Simulation summary

DFT (PBEsol) run on OH-terminated amorphous SiO₂ (4.1 OH nm⁻²), band of the Si-O stretch of OH bonded to Si (mixed with the motion of the slab's own bonds; bend of OH bonded to Si; the higher in wavenumber of 2 such; one mode per cell) at the reacting site after the step O-H* + O-Si(nPr)Cl2* → (O)2Si(nPr)Cl* + HCl (earlier: Si(nPr)Cl3 binds at O-H and loses Cl as HCl), supercell cross-section 1.5 nm² (remark: one small patch, and a learned potential made the glass; the product may have lower forms) finished: avg. bond length (stretching bonds) = 1.608 Å